1. Y2FePt3Ge4 (P-4m2): r²SCAN atomic volume 18 Å3/atom
2. Sr5Mo2P7 (P-1): r²SCAN+rVV10 atomic volume 27 Å3/atom
3. Ca2LaZn2 (P4/mbm): r²SCAN atomic volume 29 Å3/atom
4. La2NiAu2 (C2/m): r²SCAN atomic volume 24 Å3/atom